Ti2GeO6 (C2/m) was studied in r²SCAN+U, where its net magnetic moment equals 0.00 μB/atom. Within r²SCAN, Fe3Al3Si2 (Pnna) is found to have a largest atomic moment of 1.53 μB, a magnetisation of 0.12 T and a size of the spin polarisation at Fermi level of 59 %. TaMo4C5 (P6_3/mmc, hexagonal) was studied in PBEsol, where its bulk modulus equals 361 GPa. Within r²SCAN, the (151) facet of TiGeSi (Cmcm, orthorhombic) is found to have a surface energy of 1.28 J/m2.